{"formula": "CMo2", "sg": "P-3m1", "case": "under biaxial strain of +0.75% in the (10-10) plane", "xc": "PET-OMAD-S (machine-learned potential)", "frequency of the lowest Γ-point optical mode (negative values denote imaginary frequencies) [cm^-1]": 161.2}
{"formula": "PtSn2S3Se3", "sg": "P3m1", "xc": "LDA", "remark": "doubtful: it relaxed to a cell whose proportions differ from the given one's by over 8%", "cell volume per atom [A^3/atom]": 21}
{"formula": "InAl2RhMg2", "sg": "C2/m", "xc": "BEEF-vdW", "remark": "doubtful: the cell and its end members may not have kept one structure", "ΔH_mix relative to Mg2RhAl3 (R-3m) and Mg2RhIn3 (R-3m) [meV/atom]": 33.99}
{"formula": "Heusler Fe2TiGe", "xc": "PET-OMat-S (machine-learned potential)", "cell volume per atom [A^3/atom]": 12}
{"formula": "CuMgNaF6", "sg": "P312", "xc": "r²SCAN", "remark": "doubtful", "directionally averaged hole effective mass (harmonic mean) [m_e]": 6.667}
{"formula": "SnGa2Ni2", "sg": "P-3m1", "case": "under biaxial strain of -1.5% in the (0001) plane", "xc": "r²SCAN", "frequency of the lowest Γ-point optical mode (negative values denote imaginary frequencies) [cm^-1]": 109.7}
{"formula": "Sr2CuO3", "sg": "Immm", "case": "+2% biaxial strain in the (010) plane, other dimensions held", "xc": "r²SCAN", "frequency of the lowest Γ-point optical mode (negative values denote imaginary frequencies) [cm^-1]": 113.0}
{"formula": "Ga3InPSb3", "sg": "Cm", "xc": "HSE06", "cell volume per atom [A^3/atom]": 23}
{"formula": "AlScN2", "sg": "P3m1", "case": "uniaxial strain ε = -1.5% along [11-20]", "xc": "r²SCAN", "cell volume per atom [A^3/atom]": 12}
{"formula": "Rh2MgCaN2", "sg": "P4/mmm", "xc": "GGA-PBEsol", "C33 [GPa]": 683.1, "C44 [GPa]": 42.09, "ν_H": 0.326, "isotropic aggregate V_P [km s⁻¹]": 5.812, "isotropic aggregate V_S [km s⁻¹]": 2.953, "Debye temperature from elastic wave velocities [K]": 407.9}
{"formula": "InAuPt2", "sg": "P4/mmm", "xc": "HISS", "remark": "without LO-TO splitting", "highest phonon wavenumber at q = 0 (without LO–TO splitting) [cm^-1]": 173}
{"formula": "Cu2ScO4", "sg": "I41/a", "xc": "vdW-DF2", "remark": "doubtful: it includes the strain energy of another functional's geometry", "enthalpy of formation [eV per atom]": -1.8}
{"formula": "ScCsSe2", "sg": "R3m", "xc": "GGA-PBEsol", "enthalpy of formation [eV per atom]": -1.6}
{"formula": "CrRbS2", "sg": "R3m", "xc": "SCAN", "computed band gap [eV]": 2.1}
{"formula": "GaAl3PSb3", "sg": "Cm", "xc": "r²SCAN", "enthalpy of formation [eV per atom]": -0.3}
{"formula": "tantalum tetrafluoride", "sg": "I4/mmm", "xc": "HSE06+D3(BJ)", "frequency of the lowest Γ-point optical mode (negative values denote imaginary frequencies) [cm^-1]": 86.73}